{"formula": "amorphous InGaZnO4 of low density (5.53 g/cm³)", "case": "O vacancy holding one H (charge 0; as H on metal; the missing O was bonded to 1 In, 2 Ga and 1 Zn; nearest metals Ga at 1.8 Å, In at 2.5 Å, Ga at 2.6 Å, Zn at 2.6 Å and Zn at 3.3 Å)", "xc": "LAK on r2SCAN geometries", "remark": "not checked against measurements; a learned potential made the glass; it may ionize in a larger cell; this form is never the stable one in HSE06", "rms EPR linewidth ΔB_rms (whole pattern, In, Ga and H hyperfine structure) [mT]": 476.9, "overall ESR hyperfine broadening from In, Ga and H nuclei (standard deviation σ, single dominant nucleus excluded) [mT]": 8.2, "fractional spin participation ratio in a supercell of approximately 170 atoms": 0.033}